RhMo<sub>2</sub> (Fd-3m); HISS; calculated bandgap energy 0.00 eV
6H-silicon carbide (P6<sub>3</sub>mc), +1% biaxial strain in the (11-20) plane; r2SCAN; calculated bandgap energy 2.27 eV; vs measured: unstrained SiC (6H, P63mc): band gap = 3.0 eV (300 K)